compound; symmetry; theory; remark; heat of formation [eV/atom]
cubic Li6CuCl8; Fm-3m; DFT-LDA; doubtful: it includes the strain energy of another functional's geometry; -1.73
cubic La4NiGa12; Im-3m; DFT (PBE); -; -0.55
MnTi2O4; Imm2; DFT-LDA; -; -2.76
hexagonal Hf3Mn2AlC5; P6_3/mmc; DFT (PBE); -; -0.47
trigonal AuPdSn2; P-31m; DFT-LDA; doubtful: it includes the strain energy of another functional's geometry; -0.39
tetragonal Tl2FBr; P4/mmm; PET-MAD-S 1.6 (machine-learned potential); -; -1.31
rhombohedral Pb2SSe; R-3m; DFT-LDA; doubtful: it includes the strain energy of another functional's geometry; -0.56
tetragonal NaLaSn2O6; P4/mmm; r2SCAN meta-GGA; -; -2.36
rhombohedral YGa5Al2O12; R3; DFT (PBEsol); -; -2.42
cubic scandium diiodide; Fm-3m; DFT (PBE); -; -0.87
monoclinic Cu2PbO2; C2/c; WC; -; -0.68
rhombohedral CuAlCr2Te6; R3; DFT (PBEsol); -; -0.13